{"compound": "SiO2", "space_group": "P6222", "system": "+2.4% biaxial strain in the (10-10) plane, other dimensions held", "method": "Tersoff (force field)", "total energy per atom referenced to zero strain [meV per atom]": 12.94, "average in-plane stress (σxx + σyy)/2 (tensile > 0) [GPa]": 5.821}
{"compound": "In2AsBi", "space_group": "P-4m2, #115", "method": "DFT (PBEsol)", "formation energy [eV per atom]": 0.05}
{"compound": "MgCuZn2O4", "space_group": "Cm, #8", "method": "MACE-MPA-0 (machine-learned potential)", "GH [GPa]": 32.29, "aggregate Young's modulus Y (VRH) [GPa]": 88.98, "Hill-averaged Poisson ratio": 0.378, "longitudinal wave velocity of the polycrystalline aggregate [km/s]": 5.854, "vt (polycrystal) [km/s]": 2.596, "elastic-constant Debye temperature TD [K]": 378.5}
{"compound": "yttrium tantalate (YTaO4)", "space_group": "P-4m2, #115", "method": "DFT (PBEsol)", "remark": "without LO-TO splitting", "highest Γ-point phonon frequency [cm-1]": 664, "experimental value": "YTaO4 (M fergusonite (monoclinic)): highest zone-centre phonon = 825 cm⁻¹ (Raman-active modes only, Raman spectroscopy)"}
{"compound": "SnZnO2", "space_group": "Pm, #6", "system": "at 6 GPa", "method": "MACE-MPA-0+D3(BJ) (machine-learned potential)", "average volume per atom [Å^3/atom]": 13.5}
{"compound": "CaSrSn2O6", "space_group": "P4/mmm", "system": "at 4 GPa", "method": "DFT (PBEsol)", "calculated energy band gap [eV]": 1.80}
{"compound": "NiCuHg2", "space_group": "P4/mmm, #123", "method": "DFT (PBE)", "mass density [g/cm^3]": 13.41, "average nearest-neighbor distance ⟨dNN⟩ [Å]": 2.752, "unit cell dimension a [Å]": 3.110, "c-axis lattice parameter [Å]": 6.700, "average distance from the Ni site to its 14 nearest neighbors [Å]": 2.933}
{"compound": "PtCu2Al2", "space_group": "R3m, #160", "method": "EAM (force field)", "remark": "doubtful: it relaxed to a cell whose proportions differ from the given one's by over 8%; without LO-TO splitting", "highest Γ-point phonon frequency [cm-1]": 283}
{"compound": "wurtzite beryllium telluride", "space_group": "P6_3mc, #186", "system": "+0.75% biaxial strain in the (0001) plane", "method": "vdW-DF-cx", "average volume per atom [Å^3/atom]": 22.6}
{"compound": "hexagonal close-packed magnesium", "system": "-2.4% biaxial strain in the (11-20) plane", "method": "r2SCAN meta-GGA", "remark": "doubtful", "total energy per atom referenced to zero strain [meV per atom]": 7.494}
{"compound": "Ge2As2Te5", "space_group": "P-3m1, #164", "method": "HSE06@PBE", "calculated smallest direct gap [eV]": 0.619}
{"compound": "titanium orthosilicate (TiSiO4)", "space_group": "Pmn2_1, #31", "method": "SCAN", "formation energy [eV per atom]": -3.12}
{"compound": "Sn2GeTe3", "space_group": "P-3m1", "system": "+1% biaxial strain in the (0001) plane", "method": "DFT (PBEsol)", "unit cell dimension a [Å]": 4.365, "c-axis lattice parameter [Å]": 10.74, "mass density [g/cm^3]": 6.494, "average nearest-neighbor distance ⟨dNN⟩ [Å]": 3.067, "minimum first-shell coordination distance d_min of Te [Å]": 2.994, "distance from Te to its farthest first-shell neighbor [Å]": 3.144}
{"compound": "FeCo2Ni", "space_group": "P4/mmm, #123", "method": "SevenNet-l3i5 (machine-learned potential)", "formation energy [eV per atom]": 0.01}
{"compound": "Be5ZnO6", "space_group": "Cm, #8", "system": "+1% biaxial strain in the (001) plane", "method": "SevenNet-0+D3(BJ) (machine-learned potential)", "average volume per atom [Å^3/atom]": 7.7}
{"compound": "AgCu3O2", "space_group": "R-3m", "system": "at 16 GPa", "method": "GW (G₀W₀@PBE)", "remark": "doubtful: the step to a band edge, which was taken from another method's bands, may not hold here", "calculated energy band gap [eV]": 0.97}